Computed values

HSE06 ΔSCF on r2SCAN+rVV10 geometries run on a-SiO2 (4.1 OH/nm²), Sb atom (in C2H6NSb; bonded to N, and to 2 O of the surface) of the adsorbed product of the step O-H* + O-Sb(NMe2)2* → (O)2Sb(NMe2)* + HNMe2 (earlier: Sb(NMe2)3 binds at O-H and loses NMe2 as HNMe2), coverage 0.69 × 10¹⁴ cm⁻² (remark: its lab check passed, but had no case like this; one small patch, and a learned potential made the glass; the surface is metastable, as it has a lower form; its calibration, in a metal, may not carry over; the product may have lower forms; less sure, as electrons probably drifted into a level that the hole pulls down) finished: E_B(Sb 3d5/2) (adsorbate-free surface E_vac = 0, calibrated to one experimental line) = 536.11 eV